Crystal	System	Functional	Remark	Enthalpy relative to the separated reactants at 298 K [kJ mol⁻¹]
reactant complex of the gas-phase protolysis WH2Cp2 + HCl → WH2CpCl + CpH	S = 0	PBE0-D3(BJ)//ωB97X-D3(BJ)	not checked against measurements	-38.9